Computed values

In5GaSb6 (Pm, no. 6), Sn substituting for In (Sn_In) (site 5 of 5), 20% Sn
functional: PBEsol
cell length a: 7.965 Å
lattice parameter b: 4.658 Å
lattice parameter c: 11.10 Å
avg. dopant–NN distance (4 neighbors): 2.890 Å
relative variation of the volume per atom: 1.980 %

ordered In0.5Ga0.5As (P3m1, no. 156)
functional: PBEsol
cell length a: 4.146 Å
lattice parameter c: 6.850 Å

ScCd3 (P63/mmc, no. 194), Mn substituting for Sc (Mn_Sc), 1 in 6
functional: PBEsol
cell length a: 6.233 Å
lattice parameter c: 4.809 Å
avg. dopant–NN distance (12 neighbors): 3.014 Å
relative variation of the volume per atom: -1.329 %

InAs (I-4m2), P substituting for As, under -3% of biaxial strain in the (001) plane, 1 in 16
functional: PBEsol
cell length a: 4.175 Å
lattice parameter c: 6.262 Å
avg. dopant–NN distance (4 neighbors): 2.545 Å
relative variation of the volume per atom: -0.440 %

CuAu-type NaBi
functional: PBEsol
cell length a: 3.400 Å
lattice parameter c: 4.811 Å
experimental value: a = 4.9 Å (L1_0, face-centred tetragonal cell)

Pt4GeSi (C2/m), Sb substituting for Si, 1 in 4
functional: PBE
cell length a: 7.521 Å
lattice parameter b: 4.003 Å
lattice parameter c: 7.522 Å
avg. dopant–NN distance (8 neighbors): 2.667 Å
relative variation of the volume per atom: 3.359 %

Ge3SiO8 (P2/m)
functional: PBE
cell length a: 4.421 Å
lattice parameter b: 2.853 Å
lattice parameter c: 8.867 Å
lattice parameter β (conventional cell): 90.40 degrees

WMoSTe3 (P3m1), I substituting for S, 1 in 4
functional: rev-vdW-DF2
cell length a: 3.474 Å
lattice parameter c: 13.89 Å
avg. dopant–NN distance (3 neighbors): 2.787 Å
relative variation of the volume per atom: 3.992 %

Sr3NbTi2O9 (P4/mmm), Sc substituting for Sr (site 1 of 2), 1 in 6
functional: PBE
cell length a: 3.975 Å
lattice parameter c: 11.88 Å
avg. dopant–NN distance (12 neighbors): 2.750 Å
relative variation of the volume per atom: -1.241 %

NaAuO2 (C2/m, no. 12)
functional: PBE
cell length a: 6.815 Å
lattice parameter b: 3.076 Å
lattice parameter c: 6.255 Å
D_calc: 7.314 g cm⁻³
avg. NN distance r_NN: 2.150 Å
lattice parameter β (conventional cell): 119.3 degrees

MoRu2Al (Fm-3m), Si substituting for Al, 1 in 8
functional: r²SCAN
cell length a: 6.079 Å
avg. dopant–NN distance (8 neighbors): 2.557 Å
relative variation of the volume per atom: -0.227 %

beta-Si3N4 (P63/m, no. 176), C substituting for N (C_N) (site 1 of 2), 3.12% C
functional: PBEsol
cell length a: 7.660 Å
lattice parameter c: 2.907 Å
avg. dopant–NN distance (3 neighbors): 1.808 Å
relative variation of the volume per atom: 0.706 %